DFT results

Fe$_{2}$AlSi (Pm-3m, #221), neutral vacancy on the silicon sublattice (site 2 of 2), 32-atom cell, from the pure elements by PET-OMat-S (machine-learned potential) -> formation energy 3.71 eV
Hf2WIrO8 (Cmm2), neutral W-on-Hf antisite (site 1 of 2), 24-atom cell, from the pure elements by r²SCAN (remark: doubtful) -> formation energy 5.95 eV
Ru$_{4}$Ir$_{4}$Co (I4/mmm, #139), neutral vacancy on the ruthenium sublattice, 27-atom cell, from the pure elements by r²SCAN -> formation energy 1.97 eV
Ag5Al3 (C2/m), neutral Ag vacancy (site 1 of 3), 24-atom cell, Ag-rich by HSE06 (remark: doubtful: it includes the strain energy of another functional's geometry) -> formation energy 0.61 eV